Calculated properties

hexagonal K1 O2 Sc1 (space group P6₃/mmc) by HSE06 hybrid DFT => theoretical electronic band gap 5.4 eV
tetragonal Mn1 Sn1 Zn1 (space group P4/nmm) by PBEsol+SOC (remark: not the ground state) => theoretical electronic band gap 0.0 eV
orthorhombic Cr1 Cu2 Fe1 Pd2 Pt2 (space group C222) by HSE06 hybrid DFT (remark: not the ground state) => theoretical electronic band gap 0.0 eV
NaCl-type CdS, under biaxial strain of +1% in the (001) plane by SCAN0 => theoretical electronic band gap 2.0 eV; vs measured: unstrained CdS (phase not stated): band gap = 2.47 eV (hexagonal, 6mm symmetry)
tetragonal ordered Ga₀.₇₅Al₀.₂₅As (space group P4̄m2) by HSE06 hybrid DFT => theoretical electronic band gap 1.7 eV; vs measured: Ga0.75Al0.25As (alloy, F-43m): band gap = 1.81 eV (film, 300 K, direct, reflectivity)
LaCaSi4 (space group I-4m2) by SOGGA => theoretical electronic band gap 0.0 eV
hexagonal Ag1 As2 Ca2 Cu1 (space group P6̄m2) by AM05 => theoretical electronic band gap 0.0 eV
BaZnO2 (space group P3121), -2.4% uniaxial strain along [0001] by DD-r2SCANH => theoretical electronic band gap 5.1 eV